First-principles data

| Compound | Symmetry | System | Functional | Remark | Result |
|---|---|---|---|---|---|
| InAlP₂ | P-4m2 | Ge-on-Al substitution, dopant-favourable growth limit, (Δμ_Ge, Δμ_Al) = (0, -1.45) eV with respect to the elements | r2SCAN with HSE06 band edges | not checked against measurements | formation energy with Fermi level at valence band top (charge +1) -0.83 eV; formation energy with Fermi level at valence band top (charge -1) 3.11 eV |
| dehydroxylated α-quartz SiO₂(0001) with siloxane bridges | - | etch step (*O)4Si + HCl(g) → (*O)3SiCl + *OH (HCl breaking the Si-O back bond), 1.44 nm² supercell | r2SCAN+rVV10 | charges from the smooth valence density | total Bader charge of the atoms that came from the gas (with the products adsorbed) -0.06 e |
| gallium on the hafnium site near the interface of a-HfO₂ on a-In₃GaZn₂O₈ | - | within a-HfO₂, 5.8 Å beyond interface 2, first shell of 6 O | HSE06 | one site in one model | net spin moment (charge state +1) 0.00 μB; length of the Ga atom's shortest bond, to O (charge state +1) 1.873 Å; intrinsic atomic orbital (IAO) charge of the Ga atom (charge state +1) 1.04 e |
| HfO₂ in non-crystalline form | - | one triplet O2 molecule, at one cell's bottleneck, in a ring of 4 Hf and 4 O atoms, centred 1.64 Å from the nearest atom of the undisturbed glass, closest contact O to O 2.11 Å | r2SCAN on r2SCAN+rVV10 geometries | not checked against measurements; a learned potential made the glass; bonds of the glass change; the search can miss sites where the gas takes an electron or reacts; for the intact gas, which may also react with the glass; the gas is partly an ion, which semilocal DFT favours; some of the gas's spin passes to the glass; a lower path may be missing | barrier to permeation (highest point of the easiest path through the glass, relative to the free gas) 3.34 eV; barrier to diffusion (highest point of the easiest path through the glass, relative to the lowest site) 2.10 eV |
| bare monoclinic ZrO2(-111) | - | Cl atom (in Cl5W; bonded to W; Cl-W 2.27 Å; one of 2 alike) of reacted WCl6 (split into Cl5W (on O and Zr) and Cl (on Zr)), coverage 0.75 per nm² | PBEsol ΔSCF on r2SCAN+rVV10 geometries | not checked against measurements; other products may be lower; less sure, as electrons probably drifted into a level that the hole pulls down | core-level Cl 2p3/2 binding-energy shift (relative to Cl bonded to W in gaseous WCl6) -1.11 eV |
| the reaction Ni(PF3)4* → Ni(PF3)3* + PF3* on Ni/Si-terminated NiSi(111) precovered with 3.9 I per nm² | - | 1.54 nm² cell | RPBE//rev-vdW-DF2 | the reactant is unbound in this method, so this means little | activation barrier from the adsorbed reactant 1.15 eV |
| the reaction Ru(PhEt)(chd)* → Ru(chd)* + PhEt* on Ru(10-15) precovered with 5.9 O per nm² | - | 1.69 nm² cell, PhEt: ethylbenzene, chd: 1,3-cyclohexadiene | harmonic transition-state theory on RPBE//rev-vdW-DF2 | a bond is so stretched that an adsorbate may be little more than its pieces; the layer rearranges into a higher form than its reference, and a lower one may exist; the search may have missed a lower arrangement of the layer; may be too fast, as any rise to the separated fragments isn't counted; the reactant is unbound in this method, so this means little | log10 of the forward rate constant in s⁻¹ (200 °C) 13.0; log10 of the forward rate constant in s⁻¹ (300 °C) 13.1; log10 of the forward rate constant in s⁻¹ (400 °C) 13.1 |
| otherwise H-covered Ge(001)-2×1 | - | reaction SiH3CH3(g) → SiH3* + CH3* (dissociative adsorption; SiH3 goes to the Sn atom and CH3 to the Ge atom) at neighbouring atoms of two dimers in one row (bare Ge and bare Sn), 2.56 nm² cell | r2SCAN+rVV10 | - | Si-Sn distance at the transition state (a bond that the reaction forms) 2.93 Å; C-Ge distance at the transition state (a bond that the reaction forms) 2.27 Å; Si-C distance at the transition state (a bond that the reaction breaks) 2.13 Å; lower bound on the transition state's imaginary frequency 318 cm-1 |